DFT results

Task: estimate the r²SCAN+rVV10 result for CsLi2P [R-3m].
Answer: effective hole mass parallel to the ab plane 0.47 m0 and c-axis hole mass m_h,c 8.8 m0

Task: estimate the r2SCAN result for Gd-155 Mossbauer data on BaGdO3 (barium gadolinium oxide) [R-3c, rhombohedral].
Answer: Gd Mössbauer isomer shift with respect to a source in SmPd3 0.10 mm/s, quadrupole coupling eQV_zz at the Gd site 1.84 mm/s, principal component of the electric field gradient at the gadolinium site 4.17 ×10²¹ V/m² and η_Q(Gd) 0.00

Task: estimate the r²SCAN+rVV10 result for Tl2BiAsTe4 [P2/m, monoclinic].
Answer: n-type DOS effective mass 0.12 m0, effective density of states in the conduction band at room temperature 1.1e+18 cm⁻³, energy separation to the next conduction band 0.13 eV, hole effective mass m_p* 0.17 m0, valence band DOS mass 0.42 m0 and valence-band effective DOS at room temperature 6.7e+18 cm⁻³

Task: estimate the r²SCAN+rVV10 result for AgCuI2 (silver copper iodide) [Pmn21, orthorhombic].
Answer: Ag 4d orbital occupancy per atom 9.9, silver 4d band centre (filled states only, valence band top at zero) -3.76 eV, Cu 3d orbital occupancy per atom 9.9, copper 3d band centre (filled states only, valence band top at zero) -1.52 eV, I 5p orbital occupancy per atom 5.4 and iodine 5p band centre (filled states only, valence band top at zero) -3.57 eV

Q: What does r²SCAN+U give for Mg6ZnFeO8 (magnesium zinc iron oxide) [Cmmm, orthorhombic]?
A: The mean net atomic charge of Mg from Bader analysis is 1.75 e, the mean net atomic charge of Zn from Bader analysis is 1.30 e, the mean net atomic charge of Fe from Bader analysis is 1.39 e and the mean net atomic charge of O from Bader analysis is -1.65 e.

Q: What does r2SCAN give for ZnNbO3F [C2/m]?
A: The conduction-band effective mass along b is 1.2 m0, the m_e* at 4° from c is 9.2 m0 and the m_e* (4° from a*) is 14 m0.

Task: estimate the r2SCAN result for the Zn-Ga-Al compound Zn6Ga5Al [C2/m, monoclinic].
Answer: shortest Zn–Al distance 2.64 Å and shortest Zn–Ga distance 2.65 Å

Task: estimate the r2SCAN result for CaPdAs2 (calcium palladium arsenide) [Cmcm, orthorhombic].
Answer: color coordinate L* 71, a* 0.00, colour coordinate b* -6 and CIE 1976 a,b chroma 6